Computed values

ordered In$_{0.5}$Ga$_{0.5}$As$_{0.75}$Sb$_{0.25}$ in P3m1, no. 156, +1.6% uniaxial deformation along [1$\bar{1}$00]
functional: GFN1-xTB (tight binding)
volume per atom: 27 Å³/atom

BaScAuTe3 in P21/m
functional: DFT (PBEsol)
volume per atom: 30 Å³/atom

Al$_{2}$Cd$_{2}$Se$_{5}$ in P$\bar{3}$m1, no. 164
functional: rVV10
lowest optical-branch frequency at the BZ center (negative for an imaginary mode): 33.16 cm^-1

SnPtS in Pca2$_{1}$, no. 29
functional: r2SCAN meta-GGA
lattice parameter a: 6.167 Å
length of lattice vector b: 6.172 Å
length of lattice vector c: 6.144 Å
calculated density: 9.824 g/cm³
average distance from each atom to its closest neighbor: 2.501 Å
experiment: SnPtS (orthorhombic): density 10.06 g/cm³ (X-ray density)